Simulation summary

formula; symmetry; measured; functional; energy above hull [meV/atom]; density [g/cm³]
monoclinic tungsten chloride WCl5; C2/m, no. 12; density = 3.875 g/cm³ (298 K); r2SCAN+U+rVV10; 0.0; 3.93